Simulation summary

| crystal | symmetry | theory | result |
|---|---|---|---|
| TlAgMgF6 | P42nm, No. 102 | r2SCAN meta-GGA | average atomic basin volume of thallium from Bader analysis 15.4 Å³; average atomic basin volume of silver from Bader analysis 19.2 Å³; average atomic basin volume of magnesium from Bader analysis 4.6 Å³; average atomic basin volume of fluorine from Bader analysis 15.1 Å³ |
| Ca2Cu(PO4)2 | P-1, No. 2 | r2SCAN meta-GGA | elastic constant C24 -14.7 GPa; elastic constant C25 -0.6 GPa; elastic constant C26 -12.5 GPa; elastic constant C34 -13.1 GPa; elastic constant C35 10.0 GPa; elastic constant C36 -1.5 GPa |
| RaAl2S4 | Cccm, No. 66 | r²SCAN+rVV10 shifted to the HSE06 gap | direct absorption edge (α = 1 μm⁻¹) 5.01 eV; calculated absorption edge offset above Eg 0.13 eV; direct absorption edge (α = 10 μm⁻¹) 5.91 eV; direct-transition absorption coefficient α(589 nm) 0.00 per μm; photovoltaic efficiency limit of a 0.5 μm film from direct optical transitions 0.0 % |
| Li6O(AsO4)Br | F-43m, No. 216 | r2SCAN meta-GGA | mean atomic volume 11.5 Å3/atom |
| Mg4Ag5In | P4/mmm | r2SCAN meta-GGA | width of the hyperbolic frequency range 0.00 eV; average imaginary part of the interband relative permittivity (800–2500 nm) 24 |
| Cs2NaBiBr6 | Fm-3m | HSE06 hybrid DFT | calculated smallest valence-to-conduction band separation at the same k-point 4.10 eV; calculated Eg (with SOC) 3.11 eV; calculated lowest direct bandgap including spin-orbit interaction 3.40 eV |
| Sc8CP3Se3 | R-3m, No. 166 | r2SCAN meta-GGA | minimum Sc–C interatomic distance 2.34 Å; minimum Sc–P interatomic distance 2.56 Å; minimum Sc–Se interatomic distance 2.75 Å |
| Sr2Ca2Ni3C5 | C2/m | r2SCAN meta-GGA | N(EF) 0.21 per eV per atom |